Simulation summary

PBEsol predicts that Si: silicon with 2 P added and 3 Si removed, structure 86b91c has an energy difference ΔE with respect to the starting configuration of 1.56 eV.